{"formula": "perovskite-type CaTiO3 in which strontium replaces 4 of the calcium atoms and zirconium replaces 4 of the titanium atoms in 8 formula units", "case": "single quasi-random supercell, zero stress", "xc": "HSE06 on r2SCAN+rVV10 geometries", "remark": "not checked against measurements; the perovskite cell's tilts and polarity may come from its cation order", "energy relative to 0.5 perovskite CaTiO3 + 0.5 perovskite SrZrO3 [meV per formula unit]": 120.3}